Computed values

Task: estimate the DD-r²SCANH with spin-orbit coupling result for zircon-type CeSiO₄.
Answer: computed VBM–CBM gap 3.54 eV

Task: estimate the r²SCAN+rVV10 result for the (10-17) surface of Ti2V2C3 in R-3m.
Answer: work function φ 4.46 eV